rVV10 gives CO₁₄ (space group R3̄m) (remark: doubtful: two programs disagree under rVV10) a cell volume per atom of 12 Å3/atom.

HSE06 gives MgAu₂CoC (space group P4/mmm) a cell volume per atom of 15 Å3/atom.

MACE-MPA-0 (machine-learned potential) predicts that SrNi₂Ge₂ (space group I4/mmm) has a cell volume per atom of 18 Å3/atom.

AM05 predicts that TiPd₂ (space group I4/mmm) has a cell volume per atom of 15 Å3/atom.

SOGGA predicts that Ni₃S (space group C2/m) (at a pressure of 15 GPa) has a cell volume per atom of 11 Å3/atom.

BEEF-vdW gives Co₂FeSi (space group Pm3̄m) a cell volume per atom of 11 Å3/atom.

MACE-MPA-0 (machine-learned potential) predicts that Sc₃Ru₂Ga (space group P4/mmm) (+2% equibiaxial strain in (001)) has a cell volume per atom of 18 Å3/atom.

MACE-MPA-0 (machine-learned potential) predicts that TaRu₃ (space group I4/mmm) has a cell volume per atom of 15 Å3/atom.